Simulation summary

* amorphous Si3N4 with 4.3 NH2 and 4.3 NH per nm², bis(ethylcyclopentadienyl)ruthenium adsorbed, 1.16 nm² cell: transition-state theory on HSE06-D3(BJ)//r²SCAN+rVV10 (remark: not checked against measurements; crowded by its periodic images; one patch of a glass that a learned potential made; the slab has a lower form) Arrhenius activation energy of molecular desorption at 250 °C 0.94 eV, base-10 logarithm of the rate constant for desorption of the intact molecule in s⁻¹ at 150 °C 6.3, base-10 logarithm of the rate constant for desorption of the intact molecule in s⁻¹ at 250 °C 8.5, base-10 logarithm of the rate constant for desorption of the intact molecule in s⁻¹ at 350 °C 9.9, base-10 logarithm of the rate constant for desorption of the intact molecule in s⁻¹ at 450 °C 11.0
* NiO (100) surface, no adsorbates, etch step *OH + *OH → *O + H2O(g) (H2O forming from OH and a neighbouring OH; once the site has reacted with 2 HCl), 1.38 nm² supercell: transition-state theory on ωB97M-V//r²SCAN+rVV10 (remark: not checked against measurements; no Hubbard U; the initial surface may have a lower form) decimal logarithm of the rate constant for surmounting the barrier (s⁻¹) at T = 25 °C -22.4, decimal logarithm of the rate constant for surmounting the barrier (s⁻¹) at T = 250 °C -7.1, decimal logarithm of the rate constant for surmounting the barrier (s⁻¹) at T = 600 °C 1.0
* amorphous InGaZnO4 with 6.9 OH per nm², reaction O-H* + BCl3 → O-BCl2* + HCl (first ligand exchange), 1.16 nm² cell: rev-vdW-DF2//r²SCAN+rVV10 (remark: not checked against measurements; includes a rearrangement of the surface; one patch of a glass that a learned potential made; other bonds change too) reactant E<sub>ad</sub> (negative for exothermic adsorption) -2.09 eV
* Cl-terminated Si(001)-2×1 (except at the reaction site), reaction AsH2C(CH3)3(g) → AsHC(CH3)3* + H* (dissociative adsorption) at the two atoms of one dimer (bare Si and bare Si), cell area 2.36 nm²: rev-vdW-DF2//r²SCAN+rVV10 (remark: not checked against measurements) reactant E<sub>ad</sub> (negative for exothermic adsorption) -1.66 eV, final-state energy referenced to the separated reactants -2.34 eV
* pair of neutral Cs and W atoms in vacuum, lowest state identified, atoms colliding head-on, vs. initial relative kinetic energy: scalar-relativistic r²SCAN (remark: not checked against measurements) closest-approach distance at 300 eV 1.016 Å, closest-approach distance at 1000 eV 0.758 Å, closest-approach distance at 3000 eV 0.558 Å
* α-cristobalite SiO2(101) with 4.9 NH2 per nm², reaction N-H* + MoCl5 → N-MoCl4* + HCl, 1.63 nm² cell, gas at 10 Pa: transition-state theory on rev-vdW-DF2//r²SCAN+rVV10 (remark: this method missed its lab check on sticking probabilities; the slab has a lower form; the surface is metastable, as it has a lower form) Arrhenius activation energy E<sub>a</sub> with the adsorbed state as initial state, T = 250 °C 0.46 eV, log10(k/s⁻¹) from the adsorbed state at 250 °C 7.9, log10 γ (γ = reaction probability per collision) at 250 °C 0.0
* reaction TaCl<sub>4</sub>I(g) → TaCl<sub>3</sub>I(g) + Cl(g): CCSD(T)//ωB97X-D3(BJ) (remark: not checked against measurements) BDE at 0 K 3.54 eV
* bare Co(0001), surface Co atom (bonded to 9 Co, and to C of the adsorbate; 0.1 Å above the adsorbate-free surface's top heavy atom; one of 3 alike) beside reacted AlMe2Cl (split into CH3Al (on Co), CH3 (on Co) and Cl (on Co)), coverage 1.19 per nm²: r²SCAN ΔSCF on r²SCAN+rVV10 geometries (remark: its lab check passed, but had no case like this; its calibration, in a metal, may not carry over; other products may be lower; about the mean of a spin-split line) Co 2p3/2 XPS peak position on a Fermi-referenced binding-energy scale calibrated with one measured line 778.38 eV
* wurtzite Al<sub>0.83</sub>Sc<sub>0.17</sub>N containing 4.17 at.% indium relative to total cations, zero external stress, random alloy modelled by one Al<sub>38</sub>Sc<sub>8</sub>In<sub>2</sub>N<sub>48</sub> SQS: r²SCAN+rVV10 (remark: this method missed its lab check) electromechanical coupling coefficient k_t² 10.9 %
* P-4m2 Si<sub>3</sub>Ge with 7.5×10²⁰ In atoms/cm³ occupying 6.25% of the Ge positions, neutral dopants arranged periodically in an ordered alloy, fixed undoped r2SCAN cell, without spin-orbit interaction: DFT-r2SCAN (remark: the same calculation in HSE06 missed its lab check) calculated E<sub>g</sub>(doped) − E<sub>g</sub>(undoped), taken between host-like band edges -0.095 eV
* bixbyite In2O3 in Ia-3, vacancy of O, charge +1, spin 1/2, about C1 symmetry, nucleus: In with 5 O at 2.08 to 2.19 Å, with the most spin: PBEsol on HSE06 geometries (remark: probably depends on the cell's size; the isotropic part lacks core polarization) Fermi contact hyperfine parameter a of ¹¹⁵In 560 MHz, ¹¹⁵In anisotropic HF coupling A<sub>aniso</sub> (A∥ = A<sub>iso</sub> + 2A_aniso) 8.65 MHz
* Al<sub>5</sub>Y<sub>3</sub>O<sub>12</sub> garnet, Mg substitutional on Y: r²SCAN with HSE06 band edges + a polaron self-interaction correction (remark: a charge may not be stable; this method missed its lab check on levels) zero-phonon line for electron capture in charge state 0 4.63 eV, E<sub>rel</sub> (e⁻ capture at q = 0) 1.36 eV, avg. phonon energy (e⁻ capture at q = 0) 65 meV, lower limit of the Huang-Rhys parameter for electron capture at q = 0 20.9, classical ΔE<sub>b</sub> for nonradiative electron capture at charge 0 1.96 eV, full width at half maximum of the emission band at 300 K for electron capture at charge 0 0.76 eV